Calculated properties

PtGe(101) (Pnma)/Al₂O₃(011̄2) (R3̄c) interface | r2SCAN+rVV10 | minimum distance across the interface d_min 1.96 Å | interface dipole potential step ΔV 0.67 eV
Ti3Pd5 on diamond(111) | r2SCAN with HSE06 band edges (remark: this method failed its lab check) | Φ_Bn 3.75 eV | Φ_Bp 1.55 eV